Q: What does r²SCAN give for a defect pair of a substitutional Ga impurity at the Mg site and a H interstitial in magnesia (MgO) (space group No. 225) (in the q = 0 charge state) (remark: such values missed their lab check, which had only other elements)?
A: The initial-state chemical shift of the Mg 2p binding energy with respect to the defect-free host, averaged over 3 atoms located 2.6 Å from the center of the defect is 0.15 eV, the Mg 2p EB(defective) − EB(pristine) in the initial-state picture for an atom 3.0 Å from the defect centre is -0.04 eV, the initial-state chemical shift of the Mg 2p binding energy with respect to the defect-free host, averaged over 3 atoms located 3.4 Å from the center of the defect is 0.25 eV and the initial-state chemical shift of the Mg 2p binding energy with respect to the defect-free host, averaged over 2 atoms located 4.0 Å from the center of the defect is -0.51 eV.